Simulation summary

crystal & symmetry & system & method & remark & result \\
\hline
first transition state in the aqueous oxidation of the Si-Si bond of Si(OSiH3)(SiH3)2-SiH3 (a cluster model of silicon under its native oxide) by peracetic acid & - & 3 further explicit waters, etchant at 1 mol/L, multistep oxidation; at this point: Si-O forms and 2 H transfers & ωB97M-V/SMD//B3LYP-D4 & - & Si(central)–Si(leaving) Wiberg index 0.95; IAO charge on the central Si atom 0.52 e; IAO charge q(Si) of the leaving atom 0.38 e; forming-bond Si–O Wiberg index 0.25 \\
bare Ru(0001) surface & - & reaction Ta(NtBu)(NMe2)3 → Ta(NtBu)(NMe2)2* + NMe2* (Ta(NtBu)(NMe2)3 = (tert-butylimido)tris(dimethylamido)tantalum), surface cell area 1.01 nm², p = 10 Pa & transition-state theory on rev-vdW-DF2//r2SCAN+rVV10 & this method missed its lab check on sticking probabilities; crowded by its periodic images; the product can fall back, so it assumes a further step that takes 1 s & log10(net TOF / s⁻¹) at 150 °C, without competing reactions 4.1; log10(net TOF / s⁻¹) at 250 °C, without competing reactions 3.9; log10(net TOF / s⁻¹) at 350 °C, without competing reactions 3.7; log10(net TOF / s⁻¹) at 450 °C, without competing reactions 3.4 \\
an O vacancy with added 2 H near the interface of amorphous HfO2 on amorphous InGa3Zn2O8 & - & 0.2 Å into the amorphous HfO2 from interface 1 & HISS & one site in one model; includes a wider rearrangement of the stack; a lower structure may be missing; the passivant doesn't stay bonded at the defect; not checked against measurements & ΔE of the passivation reaction with H$_2$ molecules as reference, E$_F$ = midgap of a-InGa$_3$Zn$_2$O$_8$ (ΔE < 0 exothermic) -3.83 eV \\
La$_2$O$_3$ on HfO$_2$ (both amorphous) & - & Hf atom (bonded to 7 O at 1.94 to 2.76 Å; 0.8 Å into the amorphous HfO2 from the interface) in a stack & HSE06 ΔSCF & atoms' shifts narrowly missed their lab check; one small model of the interface; the frozen core made Hf's shifts 21% too large in test molecules & hafnium 4f binding energy minus its average over the interior of the amorphous HfO$_2$ layer -0.35 eV \\
monoclinic (P21/c) Hf$_{0.5}$Zr$_{0.5}$O$_2$ where Ta occupies 3.12% of the cation sites and N occupies 1.56% of the anion sites & - & fully relaxed Zr$_{16}$Hf$_{15}$TaO$_{63}$N supercell, one special quasi-random structure & DFT-HSE06 & not checked against measurements & ε$_∞$ (mean) 4.46 \\
the reaction CNH* → NH* + C* on Si-terminated IrSi(011) (axes b < a < c) & - & - & optB88-vdW//rev-vdW-DF2 & the same calculation in rev-vdW-DF2 missed its lab check & intrinsic activation energy of the surface step, from the adsorbed reactant 2.28 eV \\
quartz (SiO$_2$) & P3$_2$21, trigonal & C–Cu defect pair ($\mathrm{C_{Si}}$–$\mathrm{Cu_{i}}$), charge +2, spin 1/2, about C1 symmetry, nucleus: C with 3 O at 1.27 to 1.30 Å, part of the defect, 3.39 Å from the atom with the most spin & DFT-HSE06 & - & carbon-13 contact hyperfine coupling -0.04 MHz; b(¹³C) (where A∥ = a + 2b) 0.49 MHz; spin-up minus spin-down electron count in the atom's Voronoi cell 0.000 electrons \\
an extra Cl atom in amorphous Ta2N & - & in one cell, at the most stable site, with nearby atoms Ta 2.40, Ta 2.63, Ta 2.81, Ta 2.83, Ta 2.87, Ta 2.89 Å away, without zero-point energy & RPBE on rescaled r2SCAN geometries & not checked against measurements; a most stable site has a host atom moved to another place, and a lower one may have been missed; a learned potential made the glass & solution energy per atom at the energetically most favourable site, relative to Cl$_2$(g) -0.07 eV \\
gas-phase dissociative electron attachment e⁻ + IrMeF3 → IrMeF2 + F⁻ & - & - & B2GP-PLYP-D3(BJ)//ωB97X-D3(BJ) & not checked against measurements; a ground state's spin is unsure & thermochemical onset at 0 K -0.72 eV \\
SiI$_3$CH$_2$CHCH$_2$* → CH$_2$CHCH$_2$* + SiI$_3$* on Ni/Si-terminated NiSi(111) & - & - & rev-vdW-DF2 & - & TS C···Si distance (bond cleavage) 2.56 Å; magnitude of the TS imaginary frequency with the slab atoms held fixed 136 1/cm; Bader charge on the adsorbate in the transition state (net) -0.93 e; zero-point energy contribution to the forward activation barrier -0.07 eV \\
SiO2 on Si(001) (model 3) & - & O atom (bonded to 2 Si at 1.61 to 1.68 Å with an angle of 131°; 3.1 Å from the defect's centre; 1.5 Å into the amorphous SiO2 from the interface) at a Si dangling bond (backed by three Si, a centre of the Pb family) (charge -1; 0.7 Å into the Si from the interface) in a stack & r2SCAN ΔSCF on HSE06 geometries & atoms' shifts narrowly missed their lab check; one small model of the interface & O 1s core-level shift relative to the same atom in the defect-free structure -0.69 eV \\
bimolecular gas-phase abstraction [Ni(dmap)2] + H → [Ni(CH$_3$N(CH$_2$)CH$_2$CH(CH$_3$)O)(dmap)] + H$_2$ & - & dmap: 1-dimethylamino-2-propoxide & r2SCAN-D4//ωB97X-D3(BJ) & the same calculation in ωB97M-V missed its lab check on activation energies; spin-contaminated & enthalpic barrier at 298 K from infinitely separated reactants along the doublet reaction path -7.9 kJ/mol \\
Ag-doped Σ3 (112)[1-10] symmetric tilt grain boundary of fcc Cu & - & 1.6 solute atoms/nm² & RPBE & the same calculation in r2SCAN missed its lab check & segregation energy at the most stable site, relative to the most stable site in bulk Cu (negative = bound) -0.23 eV \\
cyclo[CH(O)CHCHCHCHCH]* → C$_6$H$_6$* + O* on Rh(211) & - & - & rev-vdW-DF2 & not checked against measurements & ΔE of reaction with adsorbates at infinite separation -1.13 eV \\
Mo & Im-3m & under a constant hydrostatic pressure of 4 GPa, in tension along [100], other stresses relaxed, stress and strain counted from the hydrostatic state & DFT-r2SCAN & - & volume change at 1% tensile strain 0.5 %; volume change at 2.5% tensile strain 1.2 %; volume change at 5% tensile strain 2.5 %; volume change at 7.5% tensile strain 3.6 %; volume change at 10% tensile strain 4.6 %; volume change at 12.5% tensile strain 5.3 % \\
Al$_2$O$_3$ (amorphous, F coverage 7.2 nm⁻²) & - & etch step *AlF + HCl(g) → *AlF-Cl + H (on 1 O) (HCl splitting its H-Cl bond), at a site with one Al that starts bonded to F at 1.78, O at 1.80, O at 1.88, O at 1.88 and O at 1.88 Å, 1.11 nm² cell & HSE06-D3(BJ)//r2SCAN+rVV10 & not checked against measurements; one patch of a glass that a learned potential made; one site of one small amorphous model; the surface is metastable, as it has a lower form & adsorption energy of the pre-reaction complex (negative if exothermic) -0.67 eV \\
a-Si$_3$N$_4$ slab terminated by NH$_2$ (4.3 nm⁻²) and NH (4.3 nm⁻²) & - & reaction N-H* + SiMe3(NMe2) → N-SiMe3* + HNMe2 (SiMe3(NMe2) = (dimethylamino)trimethylsilane), surface cell area 1.16 nm², p = 10 Pa & transition-state theory on HSE06-D3(BJ)//r2SCAN+rVV10 & r2SCAN+rVV10 missed its lab check on sticking probabilities; its edge-sharing tetrahedra may be unusually reactive; one patch of a glass that a learned potential made; the slab has a lower form & log10(net TOF / s⁻¹) at 150 °C, without competing reactions -10.2; log10(net TOF / s⁻¹) at 250 °C, without competing reactions -8.7; log10(net TOF / s⁻¹) at 350 °C, without competing reactions -7.6; log10(net TOF / s⁻¹) at 450 °C, without competing reactions -6.8 \\
gas-phase ion-pair formation e⁻ + P(OMe)3 → P(OMe)2⁺ + OCH3⁻ + e⁻ & - & - & r2SCAN-D4//ωB97X-D3(BJ) & not checked against measurements & thermochemical onset at 0 K 8.82 eV \\
4H-SiC & - & substitutional Be impurity at the C site ($\mathrm{Be_{C}}$), quasi-cubic (k) C site, total magnetic moment 2 μB for q = +2 and 3 μB for q = +1, metastable configuration for q = +2 & HISS & it has rearranged away from the named sites; one charge is never the lowest (negative U); one vibration describes it poorly; such values missed their lab check & Huang–Rhys S of the final charge state +2 after a vertical transition at the geometry of charge state +1 21; energy of the effective phonon mode at charge +2, 1D configuration coordinate for the +2/+1 transition 51 meV; Huang–Rhys S of the final charge state +1 after a vertical transition at the geometry of charge state +2 18; energy of the effective phonon mode at charge +1, 1D configuration coordinate for the +2/+1 transition 76 meV; emission FWHM at 0 K for electron capture in charge state +2 0.30 eV \\
4H-SiC (P63mc) with B on 2.08% of the C sites (1.0×10²¹ cm⁻³) & - & periodic array of neutral dopants, site beside 4 Si (quasi-cubic), at the undoped r2SCAN lattice, site symmetry 3m, no spin-orbit coupling & HSE06 on r2SCAN geometries & not checked against measurements; another form is close in energy, and other methods may prefer it; its carriers are neither clearly free nor bound; the valence band edge is ill-defined & change in energy with doping of the lowest level split from the top of the valence band, for minority spin -0.299 eV; VBM spectral weight in the lowest of its split levels (minority spin) 31 %; energy shift on doping of the second-lowest component of the split valence band maximum in the minority-spin channel 0.400 eV; VBM spectral weight in the second lowest of its split levels (minority spin) 66 % \\
non-crystalline In-Zn oxide of metal composition In:Zn = 1:1 & - & Zn atom (bonded to 4 O; 3.43 Å from the defect) at interstitial H (charge -1; as a hydroxyl; nearest metals Zn at 2.4 Å, Zn at 2.4 Å, Zn at 2.5 Å, In at 2.7 Å and In at 3.0 Å) & LAK on r2SCAN geometries & such values missed their lab check; a learned potential made the glass; it may ionize in a larger cell; metals trap two of the electrons, and in HSE06 such forms are almost never as stable as charge +1 & zinc-67 quadrupolar coupling C_Q 31.8 MHz \\
pristine W(110) & - & C atom (bonded to 3 H and C; one of 2 alike) of intact adsorbed tricarbonyl(2,3-dimethylbutadiene)ruthenium, coverage = 0.88/nm2 & r2SCAN ΔSCF on r2SCAN+rVV10 geometries & not checked against measurements; at best metastable, as a reacted form is lower & initial-state part of the C 1s shift (relative to C bonded to 3 H and C in gaseous Ru(dmbd)(CO)3, after adding the adsorbate-free surface's work function) 0.53 eV \\
isolated Be⁰–Re⁰ atom pair & - & lowest electronic state found, unrestricted calculation & scalar-relativistic LDA & unlike r2SCAN's & difference between the numbers of majority- and minority-spin electrons at 2 Å 3 \\
tetragonal TiSrO$_3$ & - & Ti-site vacancy ($\mathrm{V_{Ti}}$), q = -1, S = 1/2, approximately C1 symmetry & r2SCAN on HSE06 geometries & this charge is never the stable one; the state is in doubt; some of the distortion may be the host's own & combined contribution of all oxygen atoms to the net spin magnetisation 1.00 electrons; combined contribution of all strontium atoms to the net spin magnetisation 0.00 electrons; combined contribution of all titanium atoms to the net spin magnetisation 0.00 electrons \\
diamond cubic Si & Fd-3m, cubic & Co substitutional ($\mathrm{Co_{Si}}$), charge -1, spin 1, about Cs symmetry, nucleus: Si with 4 Si at 2.33 to 2.36 Å, 3.89 Å from the atom with the most spin, mean of 4 alike & DD-PBE0 on HSE06 geometries & - & spin-up minus spin-down electron count in the atom's Voronoi cell 0.023 electrons \\
gas-phase reaction [ZnPh2]2 → 2 ZnPh2 & - & - & ωB97M(2)//PBE0-D3(BJ) & not checked against measurements; the dimer is a loose pair & dissociation enthalpy ΔH at 298 K 60.2 kJ/mol \\
amorphous InGaZnO$_4$ quenched at 270 K/ps & - & Ga atom (bonded to 4 O; 3.50 Å from the defect) at an O vacancy holding two H (charge +2; as one H on metal and a hydroxyl; the missing O was bonded to 2 In and 1 Ga; nearest metals Ga at 1.8 Å, In at 2.4 Å, Zn at 2.9 Å, In at 3.0 Å and In at 3.7 Å) & DFT-r2SCAN & such values missed their lab check; a learned potential made the glass & ⁷¹Ga QCC (C_Q) 22.2 MHz; quadrupolar asymmetry parameter η$_Q$ 0.53 \\
wurtzite GaN & P63mc & vacancy of Ga, charge -1, spin 1, about Cs symmetry, nucleus: N with 3 Ga at 1.92 to 1.93 Å, with the most spin, mean of 2 alike & DD-PBE0 on HSE06 geometries & - & isotropic part of the nitrogen-14 hyperfine tensor 17.0 MHz; dipolar hyperfine coupling T of ¹⁴N (A∥ = A$_{iso}$ + 2T) 18.5 MHz; ¹⁴N quadrupole coupling constant e²qQ/h 3.85 MHz; spin-up minus spin-down electron count in the atom's Voronoi cell 0.806 electrons \\
GaN:Ca,Ta (33.3 and 16.7 cat%, respectively), layered hexagonal structure with the layers fixed flat & - & fully relaxed Ga$_{24}$Ca$_{16}$Ta$_8$N$_{48}$ supercell, one special quasi-random structure & DFT-r2SCAN & not checked against measurements & lattice constant a 3.683 Å; cell length c 4.525 Å \\
Σ59 (7-13)[11-2] symmetric tilt grain boundary in CsCl-type RhAl & - & - & PBEsol + Landauer transport & the same calculation in r2SCAN missed its lab check on pure metals' clean boundaries & area-specific resistance 3.56 fΩ m²; R̄ 61.7 %; area-normalised Landauer conductance, G/A 0.1730 ×10¹⁵ S/m² \\
the reaction Ta(CH3)3Cl* + AlH3Cl* → TaH(CH3)3Cl* + AlH2Cl* on Al-terminated Al3Ta(110) & - & - & rev-vdW-DF2 & this method puts whole depositions too far uphill & ΔE of reaction with adsorbates at infinite separation -0.08 eV \\
gaseous Ru(OH) & - & name: hydroxoruthenium & ωB97M-V//ωB97X-D3(BJ) & a ground state's spin is unsure; not a one-electron transition, so may not be a spectrum's first strong band & energy of the optimised anion relative to the vertically formed anion -0.10 eV \\